Simulation summary

formula & space group & system & functional & remark & result \\
\hline
Bi4S3OCl4 & P3m1 & - & DFT (LDA) & - & reciprocal of the direction-averaged inverse hole effective mass 0.687 m_0 \\
Rb2NaAlF6 & Fm-3m & on the lattice of K2NaAlF6 & DFT-r2SCAN & doubtful & reciprocal of the direction-averaged inverse hole effective mass 4.032 m_0 \\
Sr$_{2}$ThLi$_{2}$S$_{5}$ & C2/m, monoclinic & - & DFT-r2SCAN & doubtful & reciprocal of the direction-averaged inverse hole effective mass 0.742 m_0 \\
Zn$_{2}$SnSiO$_{6}$ & R3, rhombohedral & - & DFT-r2SCAN & - & reciprocal of the direction-averaged inverse hole effective mass 2.430 m_0 \\
SrAl$_{2}$S$_{2}$Se$_{2}$ & Cccm, orthorhombic & - & DFT (LDA) & - & reciprocal of the direction-averaged inverse hole effective mass 0.724 m_0 \\
CaAg$_{2}$S$_{2}$ & P$\bar{3}$m1, trigonal & - & TASK & - & reciprocal of the direction-averaged inverse hole effective mass 0.873 m_0 \\
CsRbIBr & Imm2, orthorhombic & - & rVV10 & - & reciprocal of the direction-averaged inverse hole effective mass 1.225 m_0 \\
SrSnCl6 & Fm-3m & - & DFT-r2SCAN & doubtful & reciprocal of the direction-averaged inverse hole effective mass 2.273 m_0 \\
LiTlS & P3m1, trigonal & - & WC & - & reciprocal of the direction-averaged inverse hole effective mass 0.465 m_0 \\
Cs$_{3}$AuI$_{2}$ & I4/mmm, tetragonal & - & rev-vdW-DF2 & - & reciprocal of the direction-averaged inverse hole effective mass 1.255 m_0 \\
AlPSiSe & P3m1, trigonal & - & SCAN+rVV10 & - & reciprocal of the direction-averaged inverse hole effective mass 0.447 m_0 \\
Al$_{3}$P$_{2}$Bi & P$\bar{4}$m2, tetragonal & - & TASK & - & reciprocal of the direction-averaged inverse hole effective mass 0.339 m_0 \\
Ca$_{4}$AlGa$_{3}$O$_{10}$ & Fmm2, orthorhombic & - & DFT-PBEsol & doubtful & reciprocal of the direction-averaged inverse hole effective mass 1.376 m_0 \\
Li$_{2}$AlBSe$_{4}$ & I$\bar{4}$, tetragonal & - & r2SCAN+D4 & - & reciprocal of the direction-averaged inverse hole effective mass 0.475 m_0 \\
Ga$_{3}$AlPSb$_{3}$ & Pmm2, orthorhombic & - & mTASK & - & reciprocal of the direction-averaged inverse hole effective mass 0.144 m_0 \\
In$_{3}$GaTe$_{2}$SeS & Cm, monoclinic & - & MS0 & - & reciprocal of the direction-averaged inverse hole effective mass 0.298 m_0 \\
SrCa$_{5}$P$_{3}$At$_{3}$ & Cm, monoclinic & - & DFT-r2SCAN & - & reciprocal of the direction-averaged inverse hole effective mass 0.651 m_0; largest normal-mode wavenumber at the simulation cell's Brillouin-zone center 267.2 1/cm; mixing energy relative to Sr$_{2}$PAt and Ca$_{2}$PAt in the R$\bar{3}$m structure 4.126 meV per atom \\
Sr$_{6}$GeO$_{8}$ & Fm$\bar{3}$m, cubic & - & vdW-DF & - & reciprocal of the direction-averaged inverse hole effective mass 1.317 m_0 \\
Ag$_{2}$CuPSe$_{4}$ & I$\bar{4}$, tetragonal & - & MS-PBEl & - & reciprocal of the direction-averaged inverse hole effective mass 0.213 m_0 \\
Sr$_{2}$TlInCl$_{6}$ & R3, rhombohedral & - & DFT-r2SCAN & doubtful & reciprocal of the direction-averaged inverse hole effective mass 4.926 m_0 \\
Ca$_{3}$MgPBiI$_{2}$ & Pm, monoclinic & - & TM & - & reciprocal of the direction-averaged inverse hole effective mass 0.433 m_0 \\
ScAlSb$_{2}$S$_{6}$ & R3m, rhombohedral & - & DFT (LDA) & - & reciprocal of the direction-averaged inverse hole effective mass 0.436 m_0 \\
Sc$_{2}$O$_{2}$S & P$\bar{3}$m1, trigonal & - & DFT-r2SCAN & - & reciprocal of the direction-averaged inverse hole effective mass 0.739 m_0 \\
LuFCl$_{2}$ & C2/c, monoclinic & - & TASK & doubtful & reciprocal of the direction-averaged inverse hole effective mass 1.399 m_0 \\